bare (0001) surface of α-Al2O3, surface Al atom (bonded to 3 O, and to F of the adsorbate; 0.3 Å above the adsorbate-free surface's top heavy atom; one of 3 alike) beside intact adsorbed TaF5, coverage 0.73 per nm²; r²SCAN ΔSCF on r²SCAN+rVV10 geometries (remark: its lab check passed, but had no case like this; its calibration, in a metal, may not carry over); Al 2p3/2 binding energy (referenced to the vacuum level of the adsorbate-free surface, calibrated to one measured line) 79.29 eV
AlN(0001), with three F for every four top Al atoms, surface Al atom (bonded to 3 N and F; 1.8 Å below the adsorbate-free surface's top heavy atom) beside intact adsorbed WF6, coverage 1.00 per nm²; PBEsol ΔSCF on r²SCAN+rVV10 geometries (remark: its lab check passed, but had no case like this; the slab has an unscreened polarization field; the slab's own field lowers the top's lines by roughly 0.55 eV against the substrate's; its calibration, in a metal, may not carry over; a bond of the surface opens); Al 2p3/2 binding energy (referenced to the vacuum level of the adsorbate-free surface, calibrated to one measured line) 80.72 eV